Calculated properties

We ran PBE on rock-salt PbTe (#225) (ε_[111] = +0.75%, uniaxial) and found that its lattice parameter along the a axis is 6.575 Å, its density is 7.825 g cm⁻³, its average nearest-neighbor distance ⟨d_NN⟩ is 3.287 Å, its minimum first-shell distance around Pb is 3.287 Å, its distance from lead to the furthest atom in its first coordination sphere is 3.287 Å and its average transverse strain is -0.250 %. In the lab, unstrained PbTe (Fm-3m) shows a = 6.46 Å (single crystal, 300 K). In the lab, unstrained PbTe (altaite, Fm-3m) shows a density of 8.16 g/cm³ (293 K).
When Ni₄NaF₁₃ (#82) is calculated with PBE+U, the lattice parameter along the a axis is 9.200 Å and the c is 4.823 Å.
We ran PBE on Hf₅SnN₈ (#166) (biaxially strained by -2% in the (0001) plane) and found that its lattice parameter along the a axis is 6.326 Å, its c is 15.85 Å, its density is 10.19 g cm⁻³, its average nearest-neighbor distance ⟨d_NN⟩ is 2.100 Å, its minimum first-shell distance around Hf is 2.063 Å and its distance from hafnium to the furthest atom in its first coordination sphere is 2.186 Å.
When Si₂CGe (#156) is calculated with PBEsol, the lattice parameter along the a axis is 3.440 Å, the c is 23.68 Å, the density is 3.853 g cm⁻³ and the average nearest-neighbor distance ⟨d_NN⟩ is 2.051 Å.